DFT results

GFN1-xTB (tight binding) gives In3Ga2AlN6 [P3m1] (+1.5% uniaxial strain along [11-20]) a ΔE vs. the undeformed cell of 0.854 meV/atom and a stress along the uniaxial loading direction (positive for tension) of 1.496 GPa.
Stillinger-Weber (force field) predicts that CdZn2SeTe2 [Cm] (-1.2% biaxial strain in the (010) plane) has a ΔE vs. the undeformed cell of 2.582 meV/atom and an average in-plane stress (σxx + σyy)/2 (tensile > 0) of -1.236 GPa.
DFT-PBEsol gives HfTi₃O₈ [C222] (+3% biaxial strain in the (010) plane) (remark: doubtful) a ΔE vs. the undeformed cell of 18.65 meV/atom.
rev-vdW-DF2 predicts that MoSeTe [P-6m2] (-1% biaxial strain in the (0001) plane) has a ΔE vs. the undeformed cell of 2.749 meV/atom and an average in-plane stress (σxx + σyy)/2 (tensile > 0) of -1.861 GPa.
DFT (LDA) predicts that PI3 [R-3] (-1.5% uniaxial strain along [1-100], other dimensions held) (remark: doubtful: this method may have relaxed the cell to another structure than the given one) has a ΔE vs. the undeformed cell of 1.169 meV/atom and a stress along the uniaxial loading direction (positive for tension) of -0.733 GPa.
MACE-MPA-0 (machine-learned potential) gives Hf₂NbTi₂C₅ [R3m] (+1.5% biaxial strain in the (0001) plane, other dimensions held) a ΔE vs. the undeformed cell of 9.776 meV/atom and an average in-plane stress (σxx + σyy)/2 (tensile > 0) of 8.882 GPa.
PET-OMat-S (machine-learned potential) predicts that Mo₂Cr₂CN₃ [P3m1] (+1.5% biaxial strain in the (10-10) plane) has a ΔE vs. the undeformed cell of 9.258 meV/atom and an average in-plane stress (σxx + σyy)/2 (tensile > 0) of 10.16 GPa.
GFN1-xTB (tight binding) gives Pb4SnSe5 [R-3m] (-1% biaxial strain in the (0001) plane) a ΔE vs. the undeformed cell of 1.370 meV/atom and an average in-plane stress (σxx + σyy)/2 (tensile > 0) of -0.870 GPa.